Calculations on the (0001) surface of NiPt3 (P-3m1) (slab: large) with r2SCAN yield a DFT-r2SCAN adsorption energy of atomic chlorine of -0.52 eV.

Calculations on GdY17Ga6O36 (gadolinium yttrium gallium oxide) (P1) with r2SCAN yield a compression modulus of 150 GPa.

With r2SCAN, we obtain for Sc12Co6Bi intermetallic (Im-3) a G of 43 GPa and an E of 110 GPa.

Calculations on TlAg2Zn2(AsO4)3 (I41/acd) with r2SCAN yield a G of 36 GPa and an E of 98 GPa.

Calculations on Rb2Mg3Mo6O16 (rubidium magnesium molybdenum oxide) (P-3m1) with r2SCAN yield a total magnetic moment per atom of 0.00 μB/atom.

With r²SCAN+rVV10, we obtain for pyrite-type ZnSe2 (Pa-3) a ΔHf of -0.45 eV atom⁻¹.

With r2SCAN, we obtain for La3IrO7 (lanthanum iridium oxide) (Cmcm) an elongation of the Wulff polyhedron of 1.05, a degree of flatness of the equilibrium particle shape of 1.06, a Wulff area ratio A_{hkl}/A_total for the dominant form of 36 %, an average surface energy γ_avg of the Wulff particle of 1.03 J/m², an E_form (5 nm NP) of -2.738 eV atom⁻¹ and a sphericity Ψ of the equilibrium particle shape of 0.92.

With r2SCAN, we obtain for KHfAsSe (R3m) a calculated Eg of 0.82 eV.